the gas-phase reaction CoCp2 + SiH(NH2)3 → CoHCp + Si(NH2)3(cyclo[CHCHCHCHCH]), second reactant: a molecular model of a hydride on nitride; surface modeled: silicon nitride / r²SCAN-D4//ωB97X-D3(BJ) (remark: not checked against measurements; the saddle lies below the separated products; another of the model's groups binds in the highest saddle, which may lie too low) / enthalpy of the doublet transition state relative to the separated reactants at 298 K 114.2 kJ/mol
abstraction WF₆(g) + CH₃(g) → WF₅(g) + CH₃F(g) / CCSD(T)//ωB97X-D3(BJ) (remark: the same calculation in ωB97M-V missed its lab check on activation energies; strong spin-orbit coupling is left out; its basis overbinds saddles with such heavy atoms, so the barrier is probably too low) / enthalpy of the doublet transition state relative to the separated reactants at 298 K 92.9 kJ/mol
gas-phase reaction MoOF4 + Si(OOH)(OSiH3)3 → Mo(OOSi(OSiH3)3)(OH)F4, second reactant: a molecular model of a hydroperoxide; surface modeled: silica / ωB97M-V//ωB97X-D3(BJ) (remark: not checked against measurements; another of the model's groups binds in the highest saddle, which may lie too low) / Δ‡H at 298 K (singlet PES, referenced to separated reactants) 86.2 kJ/mol
gas-phase reaction WF6 + cyclo[OSiH2OSiH2OSiH2OSiH2] → W(OSiH2OSiH2OSiH2OSiH2F)F5, second reactant: a molecular model of a siloxane ring of four Si; surface modeled: silica / r²SCAN-D4//ωB97X-D3(BJ) (remark: not checked against measurements; part of the path wasn't followed, so the barrier may be higher) / Δ‡H at 298 K (singlet PES, referenced to separated reactants) 72.1 kJ/mol
gas-phase oxidative addition of CH₃OH to MoCl₄ to form MoH(CH₃O)Cl₄ / ωB97M-V//ωB97X-D3(BJ) (remark: this method missed its lab check on activation energies) / Δ‡H at 298 K (singlet PES, referenced to separated reactants) 212.5 kJ/mol
gas-phase reaction MgH2 + H2O → MgH(OH) + H2 / r²SCAN-D4//PBE0-D3(BJ) (remark: not checked against measurements; the reactants first form a complex; the barrier from the reactants' complex may be much higher) / enthalpy of activation at 298 K (one step, relative to separated reactants) -58.5 kJ/mol
gas-phase reaction SiH3OCH(CH2N(CH3)2)(CH3) → Hdmap + SiH2, Hdmap: 1-dimethylamino-2-propanol / PBE0-D3(BJ) (remark: the same calculation in ωB97M-V missed its lab check on main-group barriers; the saddle lies below the separated products) / activation enthalpy ΔH‡ at 298 K, one step 251.4 kJ/mol / single-step activation entropy at 298 K and 1 bar -17 J/(mol K)
the gas-phase reaction Al(CH3)3 + Si(OH)(NH2)3 → Al(OSi(NH2)3)(CH3)2 + CH4, second reactant: a molecular model of a silanol on nitride; surface modeled: silicon nitride / ωB97M-V//ωB97X-D3(BJ) (remark: not checked against measurements) / Δ‡H at 298 K (singlet PES, referenced to separated reactants) -32.2 kJ/mol
gas-phase oxidative addition Ir(MeCp) + NH3 → IrH(MeCp)(NH2) / CCSD(T)//ωB97X-D3(BJ) (remark: the same calculation in ωB97M-V missed its lab check on activation energies; strong spin-orbit coupling is left out; its basis overbinds saddles with such heavy atoms, so the barrier is probably too low) / Δ‡H at 298 K (singlet PES, referenced to separated reactants) -94.5 kJ/mol
gas-phase reaction Mg(nPr)2 → MgH(nPr) + propene / r²SCAN-D4//PBE0-D3(BJ) (remark: not checked against measurements) / ΔH‡_298K for a single step 107.5 kJ/mol
gas-phase ligand exchange TiCpCl3 + Si2H6 → TiHCpCl2 + SiH3SiH2Cl / r²SCAN-D4//ωB97X-D3(BJ) (remark: not checked against measurements) / Δ‡H at 298 K (singlet PES, referenced to separated reactants) 103.5 kJ/mol
addition reaction WOF₄ + HI → W(OH)F₄I in the gas phase / PW6B95-D3(BJ)//ωB97X-D3(BJ) (remark: not checked against measurements) / Δ‡H at 298 K (singlet PES, referenced to separated reactants) 90.3 kJ/mol
the gas-phase addition MoO2(acac)2 + HCl → MoO(acac)2(OH)Cl, acac: acetylacetonate / PW6B95-D3(BJ)//ωB97X-D3(BJ) (remark: not checked against measurements; part of the path wasn't followed, so the barrier may be higher) / Δ‡H at 298 K (singlet PES, referenced to separated reactants) 65.7 kJ/mol
gas-phase reaction WCl6 + H2 → WHCl5 + HCl / CCSD(T)//PBE0-D3(BJ) (remark: not checked against measurements) / enthalpy of activation at 298 K (one step, relative to separated reactants) 124.2 kJ/mol
gas-phase reaction SiH₄ + HI → SiH₃I + H₂ / PBE0-D3(BJ)//ωB97X-D3(BJ) (remark: the same calculation in ωB97M-V missed its lab check on activation energies) / Δ‡H at 298 K (singlet PES, referenced to separated reactants) 137.4 kJ/mol
gas-phase reaction V(NEt2)4 + NH3 → V(NH2)(NEt2)3 + HNEt2 / ωB97M(2)//PBE0-D3(BJ) (remark: not checked against measurements; the barrier from the reactants' complex may be much higher) / enthalpy of activation at 298 K (one step, relative to separated reactants) 69.1 kJ/mol
gas-phase reaction MoH(NMe2)3 → Mo(NMe2)2 + HNMe2 / ωB97M-V//PBE0-D3(BJ) (remark: not checked against measurements; the saddle lies below the separated products; a ground state's spin is unsure; the products need a change of spin) / ΔH‡_298K for a single step 170.7 kJ/mol / activation Gibbs energy ΔG‡ at 298 K and 1 bar for a single step 172 kJ/mol / activation Gibbs energy ΔG‡ at 500 K and 1 bar for a single step 174 kJ/mol / activation Gibbs energy ΔG‡ at 700 K and 1 bar for a single step 176 kJ/mol
gas-phase reaction Ag(OMe) → AgH + HCHO / PBE0-D3(BJ) (remark: not checked against measurements) / ΔH‡_298K for a single step 110.3 kJ/mol / single-step entropy of activation, ΔS‡, at 298 K and 1 bar 1 J/(mol K)
gas-phase abstraction TiCpCl3 + H → TiCpCl2 + HCl / ωB97M-V//ωB97X-D3(BJ) (remark: this method missed its lab check on activation energies) / enthalpy of the doublet transition state relative to the separated reactants at 298 K 27.4 kJ/mol
gas-phase reaction SiH₄ + HCl → SiH₃Cl + H₂ / PW6B95-D3(BJ)//ωB97X-D3(BJ) (remark: the same calculation in ωB97M-V missed its lab check on activation energies) / Δ‡H at 298 K (singlet PES, referenced to separated reactants) 147.6 kJ/mol
the gas-phase reaction Si3H8 → SiH3SiSiH3 + H2 / optB88-vdW//PBE0-D3(BJ) (remark: the same calculation in ωB97M-V missed its lab check on main-group barriers; the saddle lies below the separated products) / activation enthalpy ΔH‡ at 298 K, one step 186.5 kJ/mol
abstraction Al(C₂H₅)₃(g) + OH(g) → Al(C₂H₄)(C₂H₅)₂(g) + H₂O(g) / PBE0-D3(BJ)//ωB97X-D3(BJ) (remark: the same calculation in ωB97M-V missed its lab check on activation energies; the saddle lies below the separated products) / enthalpy of the doublet transition state relative to the separated reactants at 298 K -178.6 kJ/mol
gas-phase reaction Al(CH3)3 + Si(OH)(CH3)(OSiH3)2 → Al(OSi(CH3)(OSiH3)2)(CH3)2 + CH4, second reactant: a molecular model of a silanol beside a methyl; surface modeled: a low-k organosilicate / r²SCAN-D4//ωB97X-D3(BJ) (remark: not checked against measurements) / Δ‡H at 298 K (singlet PES, referenced to separated reactants) -47.1 kJ/mol
gas-phase reaction Al(acac)(CH3)2 → Al(CH3C(O)CHC(CH2)O)(CH3) + CH4, acac: acetylacetonate / RPBE//PBE0-D3(BJ) (remark: the same calculation in ωB97M-V missed its lab check on main-group barriers) / activation enthalpy ΔH‡ at 298 K, one step 216.3 kJ/mol
gas-phase reaction MoOF₄ + SiH₃N(CH₃)₂ → MoO(N(CH₃)₂)F₃ + SiH₃F / PW6B95-D3(BJ)//ωB97X-D3(BJ) (ωB97X-V for some structures) (remark: not checked against measurements) / Δ‡H at 298 K (singlet PES, referenced to separated reactants) -25.5 kJ/mol
gas-phase reaction HCl + Si(OCH3)(OSiH3)3 → CH3OH + SiCl(OSiH3)3, second reactant: a molecular model of a methoxy group; surface modeled: silica / PW6B95-D3(BJ)//ωB97X-D3(BJ) (remark: not checked against measurements) / Δ‡H at 298 K (singlet PES, referenced to separated reactants) 62.2 kJ/mol
gas-phase ligand exchange SiH3N(CH3)2 + SiH3N(CH3)2 → SiH2(N(CH3)2)2 + SiH4 / r²SCAN-D4//ωB97X-D3(BJ) (remark: not checked against measurements) / Δ‡H at 298 K (singlet PES, referenced to separated reactants) 61.5 kJ/mol
abstraction NbI₅(g) + CH₃(g) → NbI₄(g) + CH₃I(g) / PBE0-D3(BJ)//ωB97X-D3(BJ) (remark: the same calculation in ωB97M-V missed its lab check on activation energies) / enthalpy of the doublet transition state relative to the separated reactants at 298 K -8.5 kJ/mol
gas-phase protolysis Ni(CH2CHCH2)Cp + CH3OH → Ni(CH3O)Cp + CH3CHCH2 / r²SCAN-D4//ωB97X-D3(BJ) (remark: the same calculation in ωB97M-V missed its lab check on activation energies) / ΔH‡ (298 K, triplet path, vs. separated reactants) 73.2 kJ/mol
addition reaction MoO₂F₂ + HCl → MoO(OH)ClF₂ in the gas phase / PBE0-D3(BJ)//ωB97X-D3(BJ) (remark: not checked against measurements; part of the path wasn't followed, so the barrier may be higher) / Δ‡H at 298 K (singlet PES, referenced to separated reactants) 42.8 kJ/mol
gas-phase reaction As(OMe)3 + H2O → As(OH)(OMe)2 + MeOH / PBE0-D3(BJ) (remark: not checked against measurements; the barrier from the reactants' complex may be much higher) / enthalpy of activation at 298 K (one step, relative to separated reactants) 91.8 kJ/mol / activation entropy at 298 K and 1 bar for a single step, relative to separated reactants -163 J/(mol K)
gas-phase protolysis MoOCl4 + (CH3)2NNH2 → MoO(CH3N(CH3)NH)Cl3 + HCl / PW6B95-D3(BJ)//ωB97X-D3(BJ) (remark: the same calculation in ωB97M-V missed its lab check on activation energies) / Δ‡H at 298 K (singlet PES, referenced to separated reactants) -46.1 kJ/mol